Calculated properties

Within r2SCAN, Hf3CoPd2Al3 [P-62m] is found to have a wavelength of the dip in R(λ) of 460 nm and a R at the reflectance dip of 49 %.
Within r2SCAN, SrIrGa [P4/nmm] is found to have a wavelength of the dip in R(λ) of 450 nm and a R at the reflectance dip of 37 %.